When a sheet of MoSSe (Cm) (1 layer) is calculated with HSE06@PBE, the computed smallest direct gap is 2.010 eV.

We ran PBEsol on TiPdSi2 (P21/m) and found that its lattice constant a is 4.870 Å, its lattice constant b is 3.519 Å, its lattice constant c is 6.867 Å, its density is 5.951 g/cm³, its mean distance to the nearest neighbour is 2.419 Å and its β of the conventional cell is 93.42 °.